First-principles data

r2SCAN+U predicts that a random alloy of GdTi0.375Al0.625O3 (No. 62) has a mixing energy of 18.8 meV/atom, an interaction parameter of mixing Ω_mix of 0.400 eV per shared site, a net spin moment m_s of 1.32 Bohr magnetons per atom, a mass per unit volume of 7.26 g/cm³ and an excess volume relative to Vegard's law of 0.6 %.

r2SCAN with HSE06 band edges predicts that v_{Se} in RhPSe (No. 198) (remark: further charges may be stable) has a no. of unpaired electrons for defect charge +2 of 0.00, a no. of unpaired electrons for defect charge +1 of 1, a no. of unpaired electrons for defect charge 0 of 0.00 and a no. of unpaired electrons for defect charge -1 of 1.

r2SCAN predicts that a nearest-neighbor In_{Ga}–v_{Ga} pair in beta-Ga2O3 (No. 12) (remark: In_Ga–v_Ga(-3) may not be converged; In_Ga–v_Ga can rearrange into a lower defect) has a (3-/2-) defect level above the top of the valence band of 1.47 eV.

r2SCAN predicts that In and Ir on each other's sites in In6IrO12 (No. 148) (charge: 0) has an energy required to interchange two atoms on nearby lattice sites of 2.00 eV.